Simulation summary

## HfMoO5 in I4mm, at 5 gigapascals
optB88-vdW results
calculated bandgap energy: 1.1 eV